- hcp Au in P6$_3$/mmc, No. 194: SevenNet-l3i5 (machine-learned potential) (remark: without LO-TO splitting) highest optical phonon frequency at Γ 107 1/cm